DFT results

CaLaNi in Cmcm
functional: DFT-r2SCAN
interband ε2 (3 eV): 8.4
interband ε2 (5 eV): 3.8

monoclinic Ba$_{2}$Sn$_{2}$Ge in C2/m, no. 12
functional: DFT-r2SCAN
nearest neighbours (Sn–Ge): 2.77 Å
nearest neighbours (Ba–Sn): 3.42 Å